First-principles data

Ti2W (I4/mmm) | HISS | theoretical Eg: 0.00 eV
InAl3P2Sb2 (Cm), +2.25% shear strain between [010] and [001] | HSE06 | theoretical Eg: 1.30 eV
Y2ZrP3 (I4/mmm), -0.5% biaxial strain in the (001) plane | PBEsol | atomic volume: 20.2 Å3/atom
K2NiF4-type Rb2MgF4 (I4/mmm) | r2SCAN | lowest zone-centre optic mode frequency (negative when imaginary): 84.68 cm^-1 | average κL at 300 K: 3.474 W/(m K) | κ_lat ⊥ c at 300 K: 4.107 W/(m K) | c-axis κ_lat at 300 K: 2.208 W/(m K) | isotopically pure lattice thermal conductivity κ_pure at 300 K, averaged over x, y and z: 3.494 W/(m K)
BaBeSnO4 (Cm) | MACE-MPA-0 (machine-learned potential) | lowest zone-centre optic mode frequency (negative when imaginary): -56.44 cm^-1
BaNiO2 (Cmcm), +3.6% shear strain between [001] and [010] | revTPSS | theoretical lowest direct bandgap: 0.727 eV
Pt3NbSe2Te6 (P3m1) | r2SCAN+rVV10+SOC | theoretical Eg: 0.00 eV
AgSbAsF12 (P1) | LDA (remark: doubtful: it includes the strain energy of another functional's geometry) | ΔHf: -2.13 eV per atom
Rb2Mg2AsBi (P4mm) | PBEsol (remark: without LO-TO splitting) | highest-frequency Γ mode without LO–TO splitting: 262 cm^-1
Cd4Mg2Se5Te (Cm) | PET-OMat-S (machine-learned potential) | ΔHf: -0.77 eV per atom
Ti4TaC4 (I4/m) | MACE-MPA-0 (machine-learned potential) | elastic constant C44: 146.7 GPa | ν_VRH: 0.232 | polycrystalline longitudinal sound velocity: 8.307 km s⁻¹ | transverse wave speed cT in a polycrystalline solid: 4.905 km s⁻¹ | elastic Debye temperature θD: 718.8 K
L12 Pt3In (Pm-3m), +2.25% uniaxial strain along [111], other dimensions held | PET-OMAD-S (machine-learned potential) | lowest zone-centre optic mode frequency (negative when imaginary): 97.68 cm^-1
NiPdZn2As2 (P-4m2), +0.75% uniaxial strain along [100] | HSE06 | theoretical Eg: 0.00 eV
Sn2TaNbO7 (Cm) | PBEsol | polycrystalline longitudinal sound velocity: 4.413 km s⁻¹ | transverse wave speed cT in a polycrystalline solid: 2.375 km s⁻¹ | elastic Debye temperature θD: 329.0 K
HfNi4Pt (F-43m) | LDA | DOS within ~0.2 eV of EF: 1.015 states/eV per atom
Y2CuZnAs2O2 (P-4m2), +1.6% biaxial strain in the (110) plane | r2SCAN | cell length a: 3.875 Å | c lattice constant: 9.146 Å | theoretical density: 5.910 g cm⁻³ | average nearest-neighbor distance: 2.373 Å | shortest As–neighbor distance in the first coordination shell: 2.511 Å | distance from As to its farthest first-shell neighbor: 2.511 Å
GeH (R-3m) | r2SCAN+D3(BJ) | theoretical Eg: 1.25 eV
Ir2CdGa (Cmmm) | r2SCAN | atomic volume: 15.2 Å3/atom
Cd4SSeTe2 (R3m) | DSH+SOC | theoretical lowest direct bandgap: 0.903 eV
SrAuCuGe2 (I-4m2), +2.25% biaxial strain in the (001) plane, other dimensions held | HSE06 | theoretical Eg: 0.00 eV
HgMg4S5 (I-4m2) | HSE06 | elastic constant C13: 51.92 GPa | elastic constant C33: 71.18 GPa | elastic constant C44: 30.08 GPa | ν_VRH: 0.347 | polycrystalline longitudinal sound velocity: 5.141 km s⁻¹ | transverse wave speed cT in a polycrystalline solid: 2.486 km s⁻¹
AgInSn (I4mm) | PBEsol | bulk elastic modulus: 64 GPa
Ta2V3W (R-3m) | PBEsol | ΔHf: -0.15 eV per atom
Co4Ga3Ge (P4/mmm) | PET-OMat-S (machine-learned potential) | elastic constant C44: 70.35 GPa | ν_VRH: 0.371 | polycrystalline longitudinal sound velocity: 5.003 km s⁻¹ | transverse wave speed cT in a polycrystalline solid: 2.263 km s⁻¹ | elastic Debye temperature θD: 330.9 K
FeCoPt2Ni4 (C222) | EAM (force field) | isotropic shear modulus μ (Hill approximation): 60.43 GPa | Hill Young's modulus EH: 164.4 GPa | ω_max(Γ) of the simulation cell: 282.4 cm^-1 | excess enthalpy over a mechanical mixture of I-4m2 CoPtNi2 and I-4m2 FePtNi2: -3.370 meV/atom | ν_VRH: 0.360 | polycrystalline longitudinal sound velocity: 4.572 km s⁻¹
MnSnF6 (P-1) | r2SCAN (remark: not the ground state) | lowest zone-centre optic mode frequency (negative when imaginary): 102.6 cm^-1
Nb8Al (Fmmm) | SevenNet-l3i5 (machine-learned potential) | atomic volume: 18.1 Å3/atom
Ba3Ag2Cd2As4 (P-3m1) | HSE06 | elastic constant C13: 25.13 GPa | elastic constant C33: 75.21 GPa | elastic constant C44: 27.79 GPa | ν_VRH: 0.234 | polycrystalline longitudinal sound velocity: 3.811 km s⁻¹ | transverse wave speed cT in a polycrystalline solid: 2.247 km s⁻¹
AlAsGeSe (P3m1) | AFQMC | cohesion energy: 3.762 eV per atom
KIF2 (P63/mmc), +3% biaxial strain in the (10-10) plane, other dimensions held | PET-MAD-S 1.6 (machine-learned potential) | lowest zone-centre optic mode frequency (negative when imaginary): -30.27 cm^-1
TaNiGa (F-43m), +2% biaxial strain in the (001) plane | optB88-vdW | atomic volume: 16.1 Å3/atom
Pd3Sn (Pmmn), on the lattice of Cu3Sn | r2SCAN | DOS within ~0.2 eV of EF: 0.307 states/eV per atom